Calculated properties

formula & system & method & remark & result \\
\hline
a-In–Ga–Zn–O with cation ratio In:Ga:Zn = 4:2:3 & O atom (bonded to 4 In at 2.14 to 2.28 Å), defect-free, melt-quenched sample 4 & LAK on r2SCAN geometries & such values missed their lab check; a learned potential made the glass & nuclear quadrupole coupling constant C_Q of ¹⁷O 2.07 MHz \\
low-density a-InGaZnO4 model with ρ = 5.53 g·cm⁻³ & O atom (bonded to 3 Ga; 3.27 Å from the defect) at an O vacancy (charge +2; the missing O was bonded to 2 In and 1 Ga; nearest metals In at 2.2 Å, Ga at 2.3 Å, In at 2.4 Å, In at 3.3 Å and Ga at 3.6 Å) & HSE06 on r2SCAN geometries & such values missed their lab check; a learned potential made the glass & nuclear quadrupole coupling constant C_Q of ¹⁷O 4.98 MHz \\
am-In2O3 & O atom (neighbours In at 2.13 Å (which has 5 O), In at 2.15 Å (6 O), In at 2.51 Å (6 O), In at 2.54 Å (6 O); 1.97 Å from the defect) at an O vacancy (charge +2; the missing O was bonded to 4 In; nearest metals In at 2.0 Å, In at 2.4 Å, In at 2.5 Å, In at 2.7 Å and In at 3.2 Å) & HSE06 on r2SCAN geometries & such values missed their lab check; a learned potential made the glass; includes a lasting rearrangement of the glass & nuclear quadrupole coupling constant C_Q of ¹⁷O -1.56 MHz; quadrupolar asymmetry parameter ηQ 0.88 \\
amorphous In-Ga-Zn oxide (In:Ga:Zn = 5:1:6) & O atom (bonded to 2 In and 2 Zn; 3.57 Å from the defect) at an O vacancy (charge 0; the missing O was bonded to 2 In and 1 Ga; nearest metals Ga at 1.5 Å, In at 1.8 Å, Zn at 3.2 Å, In at 3.3 Å and Zn at 3.4 Å) & HSE06 on r2SCAN geometries & such values missed their lab check; a learned potential made the glass; includes a lasting rearrangement of the glass & nuclear quadrupole coupling constant C_Q of ¹⁷O 5.19 MHz \\
a-In–Ga–Zn–O with cation ratio In:Ga:Zn = 2:1:2 & O atom (bonded to 2 In and 2 Zn; 3.17 Å from the defect) at an O vacancy (charge +2; the missing O was bonded to 2 In and 2 Zn; nearest metals In at 2.4 Å, Zn at 2.7 Å, In at 2.8 Å, Zn at 3.2 Å and In at 3.6 Å) & LAK on r2SCAN geometries & such values missed their lab check; a learned potential made the glass; includes a lasting rearrangement of the glass & nuclear quadrupole coupling constant C_Q of ¹⁷O 2.75 MHz \\
a-In–Ga–Zn–O with cation ratio In:Ga:Zn = 1:4:1 & O atom (bonded to 3 Ga; to 1 In and 3 Ga without the defect; 3.04 Å from the defect) at interstitial H (charge +1; as a hydroxyl; nearest metals Ga at 2.4 Å, Ga at 2.6 Å, In at 2.6 Å, Ga at 2.8 Å and Ga at 2.9 Å) & DFT (r2SCAN) & such values missed their lab check; a learned potential made the glass; includes a lasting rearrangement of the glass & nuclear quadrupole coupling constant C_Q of ¹⁷O 6.06 MHz; quadrupolar asymmetry parameter ηQ 0.65 \\
a-In–Ga–Zn–O with cation ratio In:Ga:Zn = 5:1:3 & O atom (of a hydroxyl; neighbours In at 2.20 Å (which has 6 O), In at 2.29 Å (5 O); H at 0.982 Å; 0.98 Å from the defect) at interstitial H (charge -1; as a hydroxyl; nearest metals In at 2.5 Å, In at 2.6 Å, In at 2.6 Å, In at 2.7 Å and Zn at 3.4 Å) & HSE06 on r2SCAN geometries & such values missed their lab check; a learned potential made the glass; it may ionize in a larger cell; metals trap two of the electrons, and in HSE06 such forms are almost never as stable as charge +1; includes a lasting rearrangement of the glass; the sign means little, as η is near 1 & nuclear quadrupole coupling constant C_Q of ¹⁷O 6.07 MHz; quadrupolar asymmetry parameter ηQ 0.78 \\
a-In-Ga-O (cation ratio In:Ga = 1:1) & O atom (bonded to 4 In; 3.00 Å from the defect) at interstitial H (charge -1; as H on metal; nearest metals In at 1.9 Å, In at 2.3 Å, In at 2.7 Å, In at 3.2 Å and Ga at 3.4 Å) & DFT (r2SCAN) & such values missed their lab check; a learned potential made the glass; usually not the lowest form at this charge & nuclear quadrupole coupling constant C_Q of ¹⁷O 4.09 MHz; quadrupolar asymmetry parameter ηQ 0.17 \\
a-In–Ga–Zn–O with cation ratio In:Ga:Zn = 2:2:1 & O atom (bonded to 1 In, 1 Ga and 2 Zn at 1.91 to 2.34 Å), defect-free, melt-quenched sample 5 & LAK on r2SCAN geometries & such values missed their lab check; a learned potential made the glass & nuclear quadrupole coupling constant C_Q of ¹⁷O -1.73 MHz \\
a-Ga-Zn-O (cation ratio Ga:Zn = 2:1) & O atom (bonded to 2 Ga and 1 Zn; 3.24 Å from the defect) at an O vacancy holding one H (charge -1; as H on metal; the missing O was bonded to 3 Ga; nearest metals Ga at 1.4 Å, Ga at 1.6 Å, Ga at 2.2 Å, Ga at 3.4 Å and Zn at 3.4 Å) & DFT (r2SCAN) & such values missed their lab check; a learned potential made the glass; metals trap two of the electrons, and in HSE06 such forms are almost never as stable as charge +1 & nuclear quadrupole coupling constant C_Q of ¹⁷O 5.62 MHz; quadrupolar asymmetry parameter ηQ 0.63 \\
a-In-Zn-O (cation ratio In:Zn = 1:2) & O atom (bonded to 1 In and 3 Zn; 3.36 Å from the defect) at interstitial H (charge -1; as H on metal; nearest metals Zn at 1.6 Å, Zn at 1.8 Å, Zn at 2.3 Å, Zn at 3.1 Å and In at 3.3 Å) & HSE06 on r2SCAN geometries & such values missed their lab check; a learned potential made the glass; usually not the lowest form at this charge; includes a lasting rearrangement of the glass & nuclear quadrupole coupling constant C_Q of ¹⁷O -3.57 MHz \\
amorphous In-Ga-Zn oxide (In:Ga:Zn = 1:3:2) & O atom (neighbours Ga at 1.84 Å (which has 4 O), Ga at 1.86 Å (4 O), Zn at 1.99 Å (4 O); 2.53 Å from the defect) at an O vacancy holding one H (charge -1; as H on metal; the missing O was bonded to 3 Ga and 1 Zn; nearest metals Ga at 2.0 Å, Ga at 2.2 Å, Ga at 2.4 Å, Zn at 2.4 Å and Ga at 3.0 Å) & DFT (r2SCAN) & such values missed their lab check; a learned potential made the glass; it may ionize in a larger cell; metals trap two of the electrons, and in HSE06 such forms are almost never as stable as charge +1; includes a lasting rearrangement of the glass & nuclear quadrupole coupling constant C_Q of ¹⁷O 5.32 MHz; quadrupolar asymmetry parameter ηQ 0.39 \\